DFT-r2SCAN predicts that a V_O defect in the vicinity of the interface between a-Al2O3 and the (11-20) surface of ZnO (z = 0.5 Å into ZnO, with z = 0 at interface 1) (remark: one site in one model; a metastable level in HSE06; the same calculation in HSE06 missed its lab check) has a defect transition level (+1/0) above EV of ZnO of 0.94 eV.